Calculated properties

| crystal | system | method | remark | result |
|---|---|---|---|---|
| Ti(CH3CH(CH3)O) adsorbed on Si-terminated C54-TiSi2(111) | - | r2SCAN+rVV10//rev-vdW-DF2 | the same calculation in rev-vdW-DF2 missed its lab check | formation energy relative to Ti(s), CH4(g), H2O(g) and H2(g) -0.06 eV |
| Ta(CH3)3 adspecies on the Al termination of Al3Ta(110) | - | rev-vdW-DF2 | this method missed its lab check | formation energy relative to Ta(s), CH4(g) and H2(g) 2.07 eV |
| Ta(HF)NF2/ε-TaN(10-11) (N-terminated surface) | - | r2SCAN+rVV10//rev-vdW-DF2 | the same calculation in rev-vdW-DF2 missed its lab check; some starts fell apart, so it may be short-lived | formation energy relative to Ta(s), HF(g), NH3(g) and H2(g) -6.16 eV |
| oxygen vacancy near the a-Al2O3/a-InGa3Zn2O8 interface | 6.5 Å from interface 2 in a-InGa3Zn2O8, coordinated by 1 Ga, 2 In and 1 Zn, EF at the a-InGa3Zn2O8 VBM, chemical potential referenced to O2 molecules | r2SCAN | one site in one model; a nearby site is lower; a lower state of another sort isn't counted; not converged with the cell's size; a lower structure may be missing; not checked against measurements | formation energy (q = +2) 0.67 eV |
| one N atom replacing one O atom in a-InGaZnO4 cooled at a rate of 3 K ps⁻¹ | where the host O had bonds of 1.85 Å to Ga and 2.03, 2.07 and 2.09 Å to Zn, Fermi level at the bottom of the conduction band, with respect to 1/2 N2 and 1/2 O2 | DD-PBE0 | a learned potential made the glass; not checked against measurements, and a related check on crystals missed; one site in one model | defect formation energy, q = +1 5.75 eV; defect formation energy, q = -1 3.22 eV |
| Ir(CH3C(O)CC(CH3)O)(CO)2 adsorbed on Ir(211) | - | RPBE//rev-vdW-DF2 | the same calculation in rev-vdW-DF2 missed its lab check; some starts fell apart, so it may be short-lived | formation energy relative to Ir(s), CH4(g), H2O(g) and H2(g) 8.47 eV |
| Si2 adsorbate on Rh(211) | - | r2SCAN+rVV10//rev-vdW-DF2 | the same calculation in rev-vdW-DF2 missed its lab check; an adsorbate's atoms are at most weakly bonded to each other; the slab's lower magnetic state isn't used | E_form using SiH4 gas and H2 gas as references -4.93 eV |
| O interstitial in amorphous In-Zn-O (In:Zn = 1:2) | at a site where it rests at charge 0 as a peroxide ion, with O bonded to Zn at 1.97 Å, Zn at 2.08 Å, and O bonded to In at 2.13 Å, In at 2.23 Å, Zn at 2.42 Å, Fermi level at the conduction band minimum, against ½O2 | HISS | a learned potential made the glass; not checked against measurements, and a related check on crystals missed; a single hole may be bound too weakly; one site in one model | defect formation energy, q = -1 0.53 eV |